Nb3MnC in P4/nmm, #129 by r²SCAN → maximum local magnetic moment 3.02 μ_B, saturation magnetic polarisation J_s 0.00 T, abs(P(E_F)) 0.00 %, energy of the lowest non-ferromagnetic order relative to the ferromagnetic state -317 meV per magnetic atom
BaCoPtO4 in Cm, #8 by r²SCAN+U → maximum local magnetic moment 2.43 μ_B, saturation magnetic polarisation J_s 0.00 T, energy of the lowest non-ferromagnetic order relative to the ferromagnetic state -51 meV per magnetic atom